Calculated properties

HSE06 on r2SCAN geometries predicts that an O atom (bonded to 2 Ga and 1 Zn; 3.09 Å from the defect) at an O vacancy holding one H (charge +1; as H on metal; the missing O was bonded to 2 In, 1 Ga and 1 Zn; nearest metals Ga at 1.8 Å, Zn at 2.2 Å, In at 2.6 Å, In at 2.8 Å and Ga at 3.3 Å) in amorphous InGaZnO4 (cooled at 270 K/ps) (remark: such values missed their lab check; a learned potential made the glass) has a C_Q (e²qQ/h) of ¹⁷O of 5.31 MHz.

HSE06 on r2SCAN geometries gives an O atom (bonded to 2 In and 1 Ga; 3.56 Å from the defect) at an O vacancy (charge 0; the missing O was bonded to 2 In and 1 Ga; nearest metals Ga at 1.6 Å, In at 2.0 Å, In at 2.6 Å, In at 2.9 Å and In at 3.7 Å) in amorphous In-Ga mixed oxide with a molar In-to-Ga ratio of 3:1 (remark: such values missed their lab check; a learned potential made the glass) a C_Q (e²qQ/h) of ¹⁷O of 5.65 MHz.

LAK on r2SCAN geometries gives an O atom (bonded to 3 In and 1 Zn; 2.61 Å from the defect) at an O vacancy holding one H (charge +1; as H on metal; the missing O was bonded to 4 In; nearest metals In at 2.2 Å, In at 2.3 Å, In at 2.5 Å, In at 2.7 Å and Zn at 2.9 Å) in amorphous In-Zn mixed oxide with a molar In-to-Zn ratio of 5:1 (remark: such values missed their lab check; a learned potential made the glass) a C_Q (e²qQ/h) of ¹⁷O of -1.30 MHz.

r2SCAN predicts that an O atom (bonded to 2 In and 1 Ga; 3.09 Å from the defect) at interstitial H (charge +1; as a hydroxyl; nearest metals Ga at 2.4 Å, In at 2.6 Å, In at 2.7 Å, In at 2.9 Å and In at 3.0 Å) in amorphous In-Ga-Zn oxide (In:Ga:Zn = 1:2:1) (remark: such values missed their lab check; a learned potential made the glass) has a C_Q (e²qQ/h) of ¹⁷O of 4.06 MHz and an EFG tensor asymmetry of 0.85.